DFT results

formula & system & theory & remark & result \\
\hline
clean stepped Si(001)-2×1 with rebonded SB steps & reaction Si2H6(g) → Si2H5* + H* (dissociative adsorption) at two neighbouring rebonded atoms at a step's foot (bare Si and bare Si), 4.73 nm² cell & RPBE//r2SCAN+rVV10 & r2SCAN+rVV10 missed its lab check on barriers; a structure isn't fully relaxed; its electronic state is in doubt; the steps were kept buckled, though a level form with spins is lower in some methods & energy barrier of the reverse step 1.93 eV \\
OH/H2O-terminated AlN(0001) (3:1 ratio, all topmost Al sites occupied) & etch step *Al + *OH + HF(g) + NH3(g) → *Al-F + H2O(g) + NH3(g) (HF turning OH into H2O, with NH3 as the proton's relay), 1.00 nm² cell & r2SCAN+rVV10 & not checked against measurements; a barrierless path may exist; a higher saddle may lie on the way; other bonds change too; the polar slab has an unscreened field; the saddle covers only a later part of the step; the saddle covers only part of the step; the surface is metastable, as it has a lower form & backward barrier from the surface-bound products 0.70 eV \\
α-cristobalite SiO2(101) with 4.9 Si-H per nm² & etch step (*O)3SiH + HF(g) + NH3(g) → (*O)2SiHF + *OH + NH3(g) (HF breaking the Si-O back bond, with NH3 as the proton's relay), 1.63 nm² cell & rev-vdW-DF2//r2SCAN+rVV10 & r2SCAN+rVV10 missed its lab check on barriers; a higher saddle may lie on the way; the saddle covers only a later part of the step; the saddle covers only part of the step & backward barrier from the surface-bound products 0.05 eV \\
dangling bond on an N atom bonded to two Si, near Si3N4/polar-Al0.25Ga0.75N interfaces & 3.3 Å into the amorphous Si3N4 from interface 2, the N face, (000-1), of Al0.25Ga0.75N against Si3N4, total charge 0, reaction: N• + H2 → N-H + H & HISS & one path at one site in one model; the released atom ends up bonded, not free; an end point may not be fully relaxed; more than one step, with one saddle converged; the path dips below its end; not checked against measurements & E_TS − E_FS 2.40 eV \\